Simulation summary

Within r²SCAN+rVV10, the band of the O-H stretch of weakly hydrogen-bonded OH bonded to Si (the higher in wavenumber of 2 such; one mode per cell) at the reacting site before the step O-MoCl4* + H2O → O-MoCl3(OH)* + HCl (earlier: MoCl5 binds at O-H and loses Cl as HCl) on low-cristobalite SiO₂(101) (single-silanol coverage: 4.9 nm⁻²) (cell covering 1.6 square nanometres) is found to have a mean length of the bonds involved in the stretch of 0.969 Å, a Cartesian interatomic force constant along the bond of 47.0 eV/Å² and a H-bond contact distance between H and O of 2.28 Å.
Within rev-vdW-DF2, the band of the Si-Cl stretch of Cl bonded to Si (mixed with the motion of the slab's own bonds; the lower in wavenumber of 2 such; 7 modes per cell) on 2×1-reconstructed (100) face of silicon with one chlorine atom chemisorbed on every dimer atom (cell covering 1.2 square nanometres) is found to have a mean length of the bonds involved in the stretch of 2.074 Å.